ThSnI6 (P-31c, trigonal) by r2SCAN+rVV10 shifted to the HSE06 gap → computed optical absorption onset relative to Eg 0.37 eV, threshold energy for direct absorption of 10 per micrometer 2.86 eV, α at 589 nm (direct transitions only) 0.00 per μm, ideal PCE at 0.5 μm absorber thickness (direct transitions only) 7.5 %